Computed values

| Compound | Symmetry | Theory | Bulk modulus [GPa] |
|---|---|---|---|
| Zr2TeO7 | P2_1/c | r²SCAN | 126 |
| HfRuIrIn | P63mc | r²SCAN | 175 |
| WPt | P2/m | PBEsol | 309 |
| Y3NiBi3 | I-4m2 | r²SCAN | 66 |